DFT results

compound & space group & case & theory & remark & result \\
\hline
Ge5Si2C & P3m1 & -1.5% uniaxial strain along [11-20] & LDA & doubtful & D(E) averaged from about 0.2 eV below to about 0.2 eV above E$_F$ 0.072 states/eV per atom \\
C$_3$PbSi$_3$Sn & No. 25 & - & PET-OMAD-S (machine-learned potential) & without LO-TO splitting & top zone-centre optical mode 747 cm⁻¹ \\